formula	symmetry	case	method	mean electron effective mass [electron masses]
Al$_2$SSe$_2$	Cc	ε_[001] = +0.5%, uniaxial	r2SCAN	0.27